Computed values

With r2SCAN, we obtain for Ge2 Pd1 Y2 (100) (No. 127) (10.1 Å thick film) a mean nearest-neighbour (NN) spacing of 2.757 Å, a separation of the film's two opposite outermost atomic planes of 9.161 Å and a minimum distance between any two atoms of 2.608 Å.
Calculations on Sn substituting for P in SrPS3 (P21/c) (25% Sn) with HSE06 yield a computed width of the largest electronic gap close to EF of 2.580 eV, a computed energy gap between occupied and unoccupied states of 0.912 eV, a M_tot per cell of 1 μB and a maximum local spin moment of 0.112 μB.
With r2SCAN, we obtain for a neutral In_Ba center (site 2 of 2) in Ba3 In2 O9 W1 (No. 164) (45-atom host supercell) (remark: doubtful) a maximum local spin moment of 0.199 μB.
Calculations on a neutral Nb_Rh center (site 4 of 4) in Nb2 Rh9 Sc1 (No. 123) (48-atom host supercell) with PBEsol yield a density of electronic states g(E) within roughly 0.4 eV on either side of the Fermi level of 0.752 states/eV per atom.
With HSE12, we obtain for C1 N3 Zr4 (11-20) (No. 164) (8.0 Å thick film) a WF of 3.62 eV.
Calculations on a (001) film of Ti2Nb (about 13 Å thick, with Hf for the outermost Ti) with PBEsol yield a mean nearest-neighbour (NN) spacing of 2.806 Å, a thickness d from the bottommost to the topmost atom of 11.86 Å and a first-neighbor distance from a substitutional site to the film's host atoms of 2.852 Å.
With r2SCAN, we obtain for Al1 Pd8 (No. 139) a formation energy from the elements of -0.31 eV per atom.
With PBEsol, we obtain for Ga1 Pt1 Zr1 (No. 189) a density of electronic states g(E) within roughly 0.4 eV on either side of the Fermi level of 0.357 states/eV per atom.
Calculations on Au1 Ni5 (No. 65) with r2SCAN yield a total magnetic moment per atom of 0.61 Bohr magnetons per atom.
Calculations on Al3 Ga1 Ge2 W3 (001) (No. 5) (6.7 Å thick film) with PBEsol yield a WF of 4.33 eV.
Calculations on Ba2Mg2SiGe (Pmc21) with PBEsol yield a Voigt–Reuss–Hill shear modulus of 24.73 GPa, a VRH Young's modulus of 60.91 GPa, a highest zone-center phonon frequency of the computed cell of 249.5 1/cm, an E_mix (ref. BaMgSi and BaMgGe, both Pnma) of 0.21 meV/atom, a ν (Hill average) of 0.232 and a vL (polycrystal) of 4.052 km/s.
Calculations on a Pd_Si center in orthorhombic SiSe2 (1 in every 16 substituted) with HSE06+D3(BJ) yield a computed energy gap between occupied and unoccupied states of 1.293 eV.
Calculations on C4 Mo2 Si1 Zr1 (11-20) (No. 156) (5.1 Å thick film) with r2SCAN yield a density of electronic states g(E) within roughly 0.2 eV on either side of the Fermi level of 0.274 states/eV per atom.
Calculations on a (001) slab of Mo1 Ni2 (~11 Å thick) with PBEsol yield a length of lattice vector a of 2.586 Å, a mean nearest-neighbour (NN) spacing of 2.520 Å and a thickness d from the bottommost to the topmost atom of 8.909 Å.
Calculations on P substituting for Te in Zr5Te4 (I4/m) (1 in 12) with r2SCAN yield a length of lattice vector a of 10.83 Å, a unit-cell edge length c of 3.866 Å, a mean dopant-site bond length (CN = 6) of 2.711 Å and a ΔV/V (per-atom volumes) of -0.990 %.
With HSE06, we obtain for a neutral V_Nb center in Lu1 Nb1 O8 Si2 (No. 82) (pure-element reservoirs, 48-atom supercell) (remark: doubtful: it includes the strain energy of another functional's geometry) an energy of formation of 18.74 eV.
Calculations on a (010) slab of Ba3 Cu2 O5 (thickness ≈ 8 Å, indices referred to the ordered cell, Sr substituted for the outermost Ba) with HSE06 yield a computed band gap of 1.05 eV.
Calculations on Sb substituting for Se (site 2 of 2) in Zn6SSe2Te3 (Cm) (1 in 4) with HISS (remark: doubtful: the cell isn't fully relaxed) yield a computed width of the largest electronic gap close to EF of 0.718 eV, a computed energy gap between occupied and unoccupied states of 0.000 eV, a M_tot per cell of 0.500 μB and a maximum local spin moment of 0.149 μB.
With PBEsol, we obtain for B2 C1 Y1 (No. 55) a formation energy from the elements of -0.59 eV per atom.
With HSE06, we obtain for Cl6 Po1 Rb2 (101) (No. 87) (17.9 Å thick film) a surface energy σ of 0.04 J/m2.
With optB88-vdW, we obtain for the (110) surface of Ti3Mo (Imma) (6.8 Å film) a WF of 4.05 eV.
With AM05, we obtain for a neutral Si_Co center in ThCr2Si2-type LaCo2Si2 (25-atom host supercell) a density of electronic states g(E) within roughly 0.4 eV on either side of the Fermi level of 0.721 states/eV per atom.
Calculations on a Ga_In center (site 4 of 4) in Au3 Bi1 In4 Sn1 (No. 156) (1 in every 16 substituted) with r2SCAN yield a length of lattice vector a of 4.644 Å, a unit-cell edge length c of 11.90 Å, a mean dopant-site bond length (CN = 10) of 3.172 Å and a ΔV/V (per-atom volumes) of -0.680 %.
With HSE06, we obtain for a Cd_Zn center (site 1 of 2) in Mg1 Te4 Zn3 (No. 38) (dopant: Cd, 8.33%) a length of lattice vector a of 4.414 Å, a lattice parameter b of 8.853 Å, a unit-cell edge length c of 12.51 Å, a mean dopant-site bond length (CN = 4) of 2.816 Å and a ΔV/V (per-atom volumes) of 1.226 %.